First-principles data

* polar orthorhombic ZrO2 (space group Pca2_1) with 3.12% of the cations replaced by Sr and 6.25% by Nb, stress-free, one quasi-random Zr29Nb2SrO64 cell, single domain, axis 1 the long one and 3 along the polarization as counted from fluorite: HSE06 (remark: not checked against measurements) d33 -1.6 pm/V, d31 -6.5 pm/V, d32 -2.6 pm/V, d15 -4.4 pm/V, d24 8.7 pm/V, d33,f (clamped film, along c) -4.01 pm/V